Task: estimate the DFT-PBEsol result for NbPd7(100) (I4/mmm) (5.9 Å thick).
Answer: electron work function 4.9 eV

Q: What does DFT-r2SCAN give for MoGe2(0001) (P6_222) (11.2 Å thick)?
A: The electron work function is 4.3 eV.

Task: estimate the DFT-PBEsol result for the (10-10) surface of NbCr2 (P63/mmc) (8.4 Å film).
Answer: electron work function 4.2 eV

Task: estimate the r2SCAN+rVV10 result for NaLuO2(10-10) (R-3m) (4.8 Å thick).
Answer: electron work function 3.6 eV

Q: What does DFT-PBEsol give for Ca2Pd6Sb3(10-10) (P-62m) (6.6 Å thick)?
A: The electron work function is 3.8 eV.

Task: estimate the DFT-PBEsol result for Ta2MoN3(110) (Pmc2_1) (8.2 Å thick).
Answer: electron work function 3.9 eV

Q: What does DFT-PBEsol give for the (11-20) surface of YPd2Si (P63/mmc) (10.6 Å film)?
A: The electron work function is 4.1 eV.

Q: What does DFT-PBEsol give for Sc2RuAl3(10-10) (P6_3/mmc) (13.7 Å thick)?
A: The electron work function is 3.6 eV.

Task: estimate the DFT-HSE06 result for Y2RhSi2(010) (C2/m) (8.3 Å thick).
Answer: electron work function 3.8 eV

Task: estimate the optB88-vdW result for the (110) surface of TiSnS2Se2 (Imm2) (5.1 Å film) (remark: doubtful).
Answer: electron work function 5.2 eV

Task: estimate the DFT-r2SCAN result for Si4CGe3(100) (I-42m) (5.2 Å thick).
Answer: electron work function 4.6 eV

Q: What does DFT-PBEsol give for Nb2TiC3(010) (C2/m) (9.3 Å thick)?
A: The electron work function is 3.9 eV.

Q: What does DFT-PBEsol give for the (010) surface of Ti3VC2N2 (C2/m) (4.5 Å film)?
A: The electron work function is 3.8 eV.

Task: estimate the DFT-r2SCAN result for the (110) surface of V4Fe5Al (P4/mmm) (6.0 Å film) (remark: doubtful).
Answer: electron work function 4.7 eV

Q: What does DFT (LDA) give for Ti2Ni2AlBi(110) (I-42d) (4.1 Å thick)?
A: The electron work function is 4.3 eV.

Q: What does DFT (LDA) give for PdNi3(11-20) (R-3m) (5.1 Å thick)?
A: The electron work function is 4.7 eV.

Task: estimate the DFT-PBEsol result for the (110) surface of Ag3Al7 (C2/m) (5.8 Å film).
Answer: electron work function 4.1 eV

Task: estimate the DFT-r2SCAN result for the (110) surface of AmP (Fm-3m) (11.9 Å film).
Answer: electron work function 3.4 eV

Q: What does DFT-PBEsol give for Zr4Ag(110) (I4/m) (10.0 Å thick)?
A: The electron work function is 3.4 eV.

Task: estimate the HISS result for the (010) surface of TiWB2 (Pmc21) (4.5 Å film).
Answer: electron work function 4.6 eV

Task: estimate the DFT-r2SCAN result for Ni2Si(111) (Fm-3m) (6.1 Å thick).
Answer: electron work function 4.4 eV
Experiment gives Ni2Si (Pnma) a work function of 4.94 eV.

Task: estimate the rev-vdW-DF2 result for SrAg2GeSi(100) (I4mm) (6.6 Å thick).
Answer: electron work function 4.1 eV

Q: What does OFR2 give for Pd3NiSb8(0001) (R-3) (7.4 Å thick)?
A: The electron work function is 4.5 eV.

Task: estimate the DFT (LDA) result for TaMn(110) (Pm-3m) (10.7 Å thick).
Answer: electron work function 4.9 eV